First-principles data

* Sr2Co2O5 [Amm2]: r2SCAN+U net moment 0.00 μB per atom
* CrF3·H2O [#63]: DFT-PBE net moment 0.43 μB per atom